Simulation summary

According to PBEsol, the PtNiSi2 (100) surface (Pmn21, #31) (film thickness 3.5 Å) (remark: doubtful: it includes the strain energy of another functional's geometry) has a surface energy of 1.86 J/m².
At the LDA+U level, Rb3Cr2Cl9 (P63/mmc, #194) shows a largest spin moment on one atom of 2.769 μB.
At the PBE+D3(BJ) level, Al_Pt in ZrPtSe4 (P-3m1, #164) (site fraction 1/4) shows a substitution energy of -0.68 eV.
According to PBE+D3(BJ), In6Te5S (Cm) has a hole mass (harmonic mean over directions) of 0.213 m_e.
According to MACE-MPA-0 (machine-learned potential), SrPd2As2 (I4/mmm, #139) has a formation energy of -0.78 eV per atom.
According to PBE0@PBE, the (100) surface of SnSiO4 (Pmn21) (7.4 Å film) has a theoretical band gap of 2.98 eV.
According to PBEsol, neutral Va_Pd in PtPdSi (I-4m2, #119) (periodic cell with 24 atoms) has a density of states within about 0.4 eV of the Fermi level of 0.385 states/eV per atom.
At the PBEsol level, the (001) surface of Pb3SSe2 (Immm) (6.4 Å film) shows a surface energy of 0.58 J/m².
At the PBE+D3(BJ) level, a sheet of H2P2ZrO6 (P-3m1) (2 layers) shows an electron affinity of 2.22 eV.
According to HSE06@PBE, a sheet of HfZrS4 (P21/m) (1 layer) has an electron affinity of 4.79 eV.
At the PBE level, the (10-10) surface of Ti4Al2CN (P-3m1) (7.9 Å film) shows a density of states within about 0.2 eV of the Fermi level of 0.747 states/eV per atom.
At the BLYP level, the PdNi5Al6 (001) surface (C2/m, #12) (film thickness 6.1 Å) shows a work function of 4.08 eV.